* orthorhombic La4NP2Bi in #63, neutral vacant P site, 32-atom supercell: hybrid DFT (HSE06) D(E) averaged from about 0.4 eV below to about 0.4 eV above EF 0.251 states/eV per atom
* rock-salt TiN in Fm-3m, Sb substituting for Ti, 1 in 27: HSE12s D(E) averaged from about 0.4 eV below to about 0.4 eV above EF 0.308 states/eV per atom
* monoclinic Ag7Pd2Ca3 in #12, neutral vacant Pd site, 36-atom supercell: hybrid DFT (HSE06) D(E) averaged from about 0.4 eV below to about 0.4 eV above EF 0.334 states/eV per atom
* cubic Zn2PdTi in #216, neutral Pd on the Zn site (next to 4 Pd and 4 Zn), 32-atom supercell: hybrid DFT (HSE06) D(E) averaged from about 0.4 eV below to about 0.4 eV above EF 0.445 states/eV per atom
* orthorhombic MoTaS4 in #51: DFT (r2SCAN) D(E) averaged from about 0.4 eV below to about 0.4 eV above EF 0.432 states/eV per atom
* orthorhombic MoTiW2Te8 in #25, neutral Te on the W site (site 1 of 2), 24-atom supercell: r2SCAN+rVV10 D(E) averaged from about 0.4 eV below to about 0.4 eV above EF 0.537 states/eV per atom
* Au13Cu3 in Amm2: r2SCAN+SOC D(E) averaged from about 0.4 eV below to about 0.4 eV above EF 0.295 states/eV per atom
* rhombohedral Ni2Co3CuS8 in #160, neutral Cu on the Ni site (6-fold site), 28-atom supercell: DFT (r2SCAN) D(E) averaged from about 0.4 eV below to about 0.4 eV above EF 0.496 states/eV per atom
* omega-phase Ti: DFT (PBEsol) D(E) averaged from about 0.4 eV below to about 0.4 eV above EF 1.150 states/eV per atom
* NiAs-type TiSe, substitutional W impurity at the Ti site, 1/18 substitution: hybrid DFT (HSE06) D(E) averaged from about 0.4 eV below to about 0.4 eV above EF 0.438 states/eV per atom
* 2H-TaSe2 in P63/mmc, Pb substituting for Ta, 25% Pb: r2SCAN+rVV10 D(E) averaged from about 0.4 eV below to about 0.4 eV above EF 0.670 states/eV per atom
* Ru8GeSi7 in P4/mmm, neutral Ru vacancy (next to 8 Si), 32-atom cell: HISS D(E) averaged from about 0.4 eV below to about 0.4 eV above EF 0.188 states/eV per atom
* orthorhombic SnAuBa in #44, neutral O at an interstitial site, 24-atom supercell: DFT (PBEsol) D(E) averaged from about 0.4 eV below to about 0.4 eV above EF 0.309 states/eV per atom
* monoclinic In2NbTa2S6 in #5, neutral Ta on the In site, 33-atom supercell: optB88-vdW D(E) averaged from about 0.4 eV below to about 0.4 eV above EF 0.380 states/eV per atom
* Nb2SC MAX phase, substitutional Se impurity at the S site, 1/8 substitution: DFT (PBEsol) D(E) averaged from about 0.4 eV below to about 0.4 eV above EF 0.449 states/eV per atom
* monoclinic AlIn2Sr2 in #12, neutral H at an interstitial site, 30-atom supercell: hybrid DFT (HSE06) D(E) averaged from about 0.4 eV below to about 0.4 eV above EF 0.393 states/eV per atom
* tetragonal ordered LaRh2Ge1.5Si0.5 in #115, neutral vacant La site, 30-atom supercell: DFT (PBEsol) D(E) averaged from about 0.4 eV below to about 0.4 eV above EF 0.576 states/eV per atom
* Ba2YFe3O8 in P4/mmm, Br substituting for O (site 1 of 3), 12.5% Br: DFT (PBEsol) (remark: not the ground state) D(E) averaged from about 0.4 eV below to about 0.4 eV above EF 0.463 states/eV per atom, spin polarization around the Fermi energy -61.21 %, net μ_spin per cell 10.9 Bohr magnetons, largest atomic spin magnetic moment 3.146 Bohr magnetons
* cubic AlCr6P in #200, substitutional Bi impurity at the P site, 1/4 substitution: optB88-vdW+U D(E) averaged from about 0.4 eV below to about 0.4 eV above EF 0.726 states/eV per atom
* MgZrPdZn in F-43m: r2SCAN+SOC D(E) averaged from about 0.4 eV below to about 0.4 eV above EF 0.467 states/eV per atom
* WC-type NbN, substitutional Li impurity at the Nb site, 1/18 substitution: DFT (PBEsol) D(E) averaged from about 0.4 eV below to about 0.4 eV above EF 0.253 states/eV per atom
* trigonal InPdHf in #157: OFR2 D(E) averaged from about 0.4 eV below to about 0.4 eV above EF 0.463 states/eV per atom
* TaWS2Se2, sheet: rMS-RPBEl D(E) averaged from about 0.4 eV below to about 0.4 eV above EF 0.443 states/eV per atom
* monoclinic TiHf5N6 in #10, substitutional C impurity at the N site (site 4 of 4), 1/12 substitution: optB88-vdW D(E) averaged from about 0.4 eV below to about 0.4 eV above EF 0.326 states/eV per atom
* cubic Pt3Rh in #221: DFT (PBEsol) D(E) averaged from about 0.4 eV below to about 0.4 eV above EF 1.569 states/eV per atom
* tetragonal Sn3InMg12 in #123, neutral vacant Mg site (site 5 of 5), 32-atom supercell: DFT (LDA) (remark: doubtful) D(E) averaged from about 0.4 eV below to about 0.4 eV above EF 0.373 states/eV per atom
* monoclinic Hf5C4N in #12, neutral O at an interstitial site, 30-atom supercell: BEEF-vdW D(E) averaged from about 0.4 eV below to about 0.4 eV above EF 0.161 states/eV per atom
* hexagonal In2Pd3La in #194, neutral La interstitial, 36-atom supercell: hybrid DFT (HSE06) D(E) averaged from about 0.4 eV below to about 0.4 eV above EF 0.412 states/eV per atom
* monoclinic AuAgCoY8 in #8: DFT (r2SCAN) D(E) averaged from about 0.4 eV below to about 0.4 eV above EF 0.849 states/eV per atom, excess enthalpy over a mechanical mixture of C2/m Y8CoAg2 and C2/m Y8CoAu2 0.899 meV per atom
* monoclinic ordered HfTa0.25Nb0.75N2 in #6, neutral vacant Hf site (site 2 of 4), 32-atom supercell: DFT (r2SCAN) D(E) averaged from about 0.4 eV below to about 0.4 eV above EF 0.330 states/eV per atom
* Ba2SrMgO in P4/mmm, neutral Mg vacancy, 30-atom cell: DFT (r2SCAN) D(E) averaged from about 0.4 eV below to about 0.4 eV above EF 0.741 states/eV per atom
* infinite-layer CuCaO2: DFT (r2SCAN) D(E) averaged from about 0.4 eV below to about 0.4 eV above EF 0.173 states/eV per atom